Simulation summary

PBE0-D3(BJ) gives the gas-phase reaction Sr(OiPr)2 → Sr(OiPr) + OiPr (remark: not checked against measurements) a bond dissociation enthalpy at 298 K of 362.6 kJ/mol and an entropy of reaction at 298 K and 1 bar of 155 J/(mol K).

r2SCAN-D4//PBE0-D3(BJ) gives the gas-phase reaction GaH3(NHMe2) → GaH3 + HNMe2 (remark: this method missed its lab check) a bond dissociation enthalpy at 298 K of 109.3 kJ/mol.

PBE0-D3(BJ) predicts that the gas-phase reaction ZnCl(OtBu) → ZnCl + OtBu (remark: not checked against measurements) has a bond dissociation enthalpy at 298 K of 333.5 kJ/mol and an entropy of reaction at 298 K and 1 bar of 162 J/(mol K).

CCSD(T)//PBE0-D3(BJ) gives the gas-phase reaction BiH2(OiPr) → BiH2 + OiPr (remark: not checked against measurements) a bond dissociation enthalpy at 298 K of 240.4 kJ/mol.

CCSD(T)//PBE0-D3(BJ) gives the gas-phase reaction HfCl(OMe)3 → HfCl(OMe)2 + OMe (remark: not checked against measurements) a bond dissociation enthalpy at 298 K of 505.9 kJ/mol.

CCSD(T)//PBE0-D3(BJ) predicts that the gas-phase reaction Ta(OH)5 → Ta(OH)4 + OH (remark: not checked against measurements) has a bond dissociation enthalpy at 298 K of 477.5 kJ/mol.

CCSD(T)//PBE0-D3(BJ) gives the gas-phase reaction Zr(NMe2) → Zr + NMe2 (remark: not checked against measurements; a ground state's spin is unsure; spin-orbit coupling is treated only roughly) a bond dissociation enthalpy at 298 K of 344.5 kJ/mol.

ωB97M-V//PBE0-D3(BJ) gives the gas-phase reaction SnCl3(NEt2) → SnCl2(NEt2) + Cl a bond dissociation enthalpy at 298 K of 329.5 kJ/mol, a Gibbs free energy of reaction at 298 K and 1 bar of 286 kJ/mol, a Gibbs free energy of reaction at 500 K and 1 bar of 255 kJ/mol and a Gibbs free energy of reaction at 700 K and 1 bar of 225 kJ/mol.

ωB97M-V//PBE0-D3(BJ) predicts that the gas-phase reaction Sn(allyl)Cl3 → SnCl3 + allyl (remark: not checked against measurements) has a bond dissociation enthalpy at 298 K of 216.5 kJ/mol, a Gibbs free energy of reaction at 298 K and 1 bar of 168 kJ/mol, a Gibbs free energy of reaction at 500 K and 1 bar of 133 kJ/mol and a Gibbs free energy of reaction at 700 K and 1 bar of 97 kJ/mol.

r2SCAN-D4//PBE0-D3(BJ) predicts that the gas-phase reaction AsH2I → AsH2 + I has a bond dissociation enthalpy at 298 K of 197.9 kJ/mol.

r2SCAN-D4//PBE0-D3(BJ) predicts that the gas-phase reaction Se(OEt)2 → Se(OEt) + OEt (remark: not checked against measurements) has a bond dissociation enthalpy at 298 K of 221.2 kJ/mol.

ωB97M(2)//PBE0-D3(BJ) gives the gas-phase reaction Sn(NH2)(NMe2)3 → Sn(NH2)(NMe2)2 + NMe2 (remark: not checked against measurements) a bond dissociation enthalpy at 298 K of 247.3 kJ/mol.

r2SCAN-D4//PBE0-D3(BJ) gives the gas-phase reaction SiH2Br2 → SiH2Br + Br a bond dissociation enthalpy at 298 K of 373.9 kJ/mol.

ωB97M-V//PBE0-D3(BJ) gives the gas-phase reaction ScCl2(NHMe) → ScCl2 + NHMe (remark: not checked against measurements) a bond dissociation enthalpy at 298 K of 387.7 kJ/mol, a Gibbs free energy of reaction at 298 K and 1 bar of 339 kJ/mol, a Gibbs free energy of reaction at 500 K and 1 bar of 304 kJ/mol and a Gibbs free energy of reaction at 700 K and 1 bar of 270 kJ/mol.

r2SCAN-D4//PBE0-D3(BJ) predicts that the gas-phase reaction GaBr3 → GaBr2 + Br (remark: not checked against measurements) has a bond dissociation enthalpy at 298 K of 334.1 kJ/mol.

PBE0-D3(BJ) predicts that the gas-phase reaction PMe2(NHMe) → PMe2 + NHMe (remark: not checked against measurements) has a bond dissociation enthalpy at 298 K of 301.7 kJ/mol and an entropy of reaction at 298 K and 1 bar of 179 J/(mol K).

ωB97M-V//PBE0-D3(BJ) gives the gas-phase reaction GaF2Cl → GaFCl + F (remark: not checked against measurements) a bond dissociation enthalpy at 298 K of 498.5 kJ/mol, a Gibbs free energy of reaction at 298 K and 1 bar of 456 kJ/mol, a Gibbs free energy of reaction at 500 K and 1 bar of 427 kJ/mol and a Gibbs free energy of reaction at 700 K and 1 bar of 398 kJ/mol.

ωB97M(2)//PBE0-D3(BJ) predicts that the gas-phase reaction BCl3(AsH3) → BCl3 + AsH3 (remark: this method missed its lab check) has a bond dissociation enthalpy at 298 K of -4.6 kJ/mol.

ωB97M-V//PBE0-D3(BJ) predicts that the gas-phase reaction YPh3 → YPh2 + Ph (remark: not checked against measurements) has a bond dissociation enthalpy at 298 K of 343.9 kJ/mol, a Gibbs free energy of reaction at 298 K and 1 bar of 291 kJ/mol, a Gibbs free energy of reaction at 500 K and 1 bar of 252 kJ/mol and a Gibbs free energy of reaction at 700 K and 1 bar of 214 kJ/mol.

PBE0-D3(BJ) predicts that the gas-phase reaction ZnMe(SiH3) → ZnMe + SiH3 has a bond dissociation enthalpy at 298 K of 280.0 kJ/mol and an entropy of reaction at 298 K and 1 bar of 141 J/(mol K).

PBE0-D3(BJ) predicts that the gas-phase reaction Ru(Me-amd)2(CO)2 → Ru(Me-amd)2(CO) + CO (Me-amd: N,N'-dimethylacetamidinato) (remark: this method missed its lab check) has a bond dissociation enthalpy at 298 K of 186.5 kJ/mol and an entropy of reaction at 298 K and 1 bar of 165 J/(mol K).

r2SCAN-D4//PBE0-D3(BJ) gives the gas-phase reaction ZrCl3(hmds) → ZrCl3 + hmds (hmds: bis(trimethylsilyl)amido) (remark: not checked against measurements) a bond dissociation enthalpy at 298 K of 430.6 kJ/mol.

ωB97M(2)//PBE0-D3(BJ) gives the gas-phase reaction SiH2Et2 → SiH2Et + Et a bond dissociation enthalpy at 298 K of 365.0 kJ/mol.

ωB97M(2)//PBE0-D3(BJ) predicts that the gas-phase reaction ScCp2(iBu) → ScCp2 + iBu (remark: not checked against measurements) has a bond dissociation enthalpy at 298 K of 265.5 kJ/mol.

PBE0-D3(BJ) gives the gas-phase reaction TiEtCl3 → TiEtCl2 + Cl a bond dissociation enthalpy at 298 K of 405.9 kJ/mol and an entropy of reaction at 298 K and 1 bar of 139 J/(mol K).

PBE0-D3(BJ) gives the gas-phase reaction Ca(OMe)2 → Ca(OMe) + OMe (remark: not checked against measurements) a bond dissociation enthalpy at 298 K of 372.8 kJ/mol and an entropy of reaction at 298 K and 1 bar of 141 J/(mol K).

CCSD(T)//PBE0-D3(BJ) predicts that the gas-phase reaction MoCl4(OH) → MoCl3(OH) + Cl has a bond dissociation enthalpy at 298 K of 210.7 kJ/mol.

PBE0-D3(BJ) gives the gas-phase reaction BiHCl2 → BiCl2 + H (remark: not checked against measurements) a bond dissociation enthalpy at 298 K of 215.4 kJ/mol and an entropy of reaction at 298 K and 1 bar of 110 J/(mol K).

ωB97M-V//PBE0-D3(BJ) gives the gas-phase reaction YBr → Y + Br (remark: not checked against measurements) a bond dissociation enthalpy at 298 K of 430.8 kJ/mol, a Gibbs free energy of reaction at 298 K and 1 bar of 402 kJ/mol, a Gibbs free energy of reaction at 500 K and 1 bar of 381 kJ/mol and a Gibbs free energy of reaction at 700 K and 1 bar of 360 kJ/mol.

CCSD(T)//PBE0-D3(BJ) gives the gas-phase reaction Se(NMe2) → Se + NMe2 (remark: not checked against measurements) a bond dissociation enthalpy at 298 K of 238.4 kJ/mol.

ωB97M-V//PBE0-D3(BJ) predicts that the gas-phase reaction Sc(SiH3)Cl2 → ScCl2 + SiH3 (remark: not checked against measurements) has a bond dissociation enthalpy at 298 K of 223.7 kJ/mol, a Gibbs free energy of reaction at 298 K and 1 bar of 184 kJ/mol, a Gibbs free energy of reaction at 500 K and 1 bar of 155 kJ/mol and a Gibbs free energy of reaction at 700 K and 1 bar of 127 kJ/mol.

ωB97M-V//PBE0-D3(BJ) gives the gas-phase reaction SbCl3(thf) → SbCl3 + THF (thf: tetrahydrofuran) (remark: not checked against measurements; a ligand is only loosely held) a bond dissociation enthalpy at 298 K of 42.8 kJ/mol, a Gibbs free energy of reaction at 298 K and 1 bar of -3 kJ/mol, a Gibbs free energy of reaction at 500 K and 1 bar of -37 kJ/mol and a Gibbs free energy of reaction at 700 K and 1 bar of -71 kJ/mol.